Li on Ga's site in zinc-blende GaP (space group F-43m) (net spin 1 μB at charge -1 and 0 μB at charge -2) was studied in DD-r2SCAN (remark: from an extrapolated curve; such barriers missed their lab check, and real ones can be far lower), where its classical activation energy for electron capture at charge -1, from the CC diagram equals 2.37 eV and its non-radiative hole-capture barrier by Marcus theory, starting from charge state -2 equals 0.20 eV.
cubic BN (F-43m) with Si on 6.25% of the B sites (5.3×10²¹ cm⁻³) (periodic array of neutral dopants, at the undoped r2SCAN lattice, no spin-orbit coupling) was studied in LAK on r2SCAN geometries (remark: not checked against measurements), where its VBM energy of the doped crystal relative to the pristine VBM, after alignment at the host cores equals -0.200 eV, its valence-band-edge spectral weight after doping equals 99 %, its silicon character of the valence band edge equals 1.3 %, its ΔE_CBM (doped minus undoped, host cores aligned) equals -0.587 eV, its remaining spectral weight at the bottom of the conduction band equals 98 % and its Si share of the CB edge equals 14 %.
gas-phase ligand exchange between GaH(CH3)2 and SiH4 to form GaH2(CH3) and SiH3CH3 was studied in ωB97M-V//ωB97X-D3(BJ) (remark: not checked against measurements), where its ΔH of reaction at 298 K equals -8.7 kJ mol⁻¹, its Gibbs free energy change for the reaction at 100 °C and 1 bar equals -12.1 kJ mol⁻¹, its Gibbs free energy change for the reaction at 200 °C and 1 bar equals -13.4 kJ mol⁻¹, its Gibbs free energy change for the reaction at 300 °C and 1 bar equals -14.8 kJ mol⁻¹ and its Gibbs free energy change for the reaction at 400 °C and 1 bar equals -16.3 kJ mol⁻¹.
Within ωB97X-D3(BJ), the gas-phase conversion of Al(C2H5)3 to Al(CH3CH2O)(C2H5)2 via protonolysis by CH3CH2OH with release of C2H6 is found to have an activation entropy ΔS‡ at 298 K and 1 bar for the singlet pathway from isolated reactants of -181.8 J/(mol K) and a ZPVE term in the enthalpy barrier for the singlet channel with respect to infinitely separated reactants of -1.4 kJ mol⁻¹.
The etch step (*Si)(*SiH)2Si(OCH3) + HCl(g) → (*Si)(*SiH)SiCl(OCH3) + *SiH2 (HCl breaking the Si-Si chain bond) on H-covered Si(110) with one adatom bound to each topmost Si (1.25 nm² cell) was studied in HSE06-D3(BJ)//r2SCAN+rVV10 with a ωB97M-V cluster correction (remark: not checked against measurements), where its adsorption energy E_ads before reaction (negative = exothermic) equals -0.20 eV and its energy of reaction (infinitely separated reactants to product) equals 0.15 eV.
The band of the Si-H stretch of SiH bonded to two N and O (one mode per cell) at the reacting site after the step Hf-O-H* + SiH(NMe2)3 → Hf-O-SiH(NMe2)2* + HNMe2 (earlier: HfCl4 binds at O-H and loses Cl as HCl, then H2O replaces the grafted group's Cl with OH, releasing HCl (three times)) on (101) surface of α-cristobalite SiO2 with 4.9 Q³ silanols/nm² (1.6 nm² cell) was studied in rev-vdW-DF2 (remark: not checked against measurements; the product may have lower forms), where its I_IR per cell (E ⊥ surface) equals 50 km/mol.
The reaction Al(CF3COO)3* → Al vacancy + Al(CF3COO)3(g) at a top Al atom (originally bonded to 6 F) on α-AlF3(01-12) at its sixfold site (1.92 nm² cell) was studied in HSE06-D3(BJ)//r2SCAN+rVV10 (remark: not checked against measurements; a state may be metastable), where its desorption energy of the volatile etch product equals 5.03 eV.
The reaction OH* + H* → H2O(g) (recombinative desorption) at an adatom and the nearest rest atom (N-H and Ga-OH) on otherwise H-covered GaN(0001)-2×2 with N adatoms (1.05 nm² cell) was studied in RPBE//r2SCAN+rVV10 (remark: not checked against measurements; other bonds change too), where its energy change of reaction, final state = separated products equals 2.85 eV, its ΔE_r to the adsorbed product state, prior to desorption equals 0.00 eV and its E_des (product) equals 2.85 eV.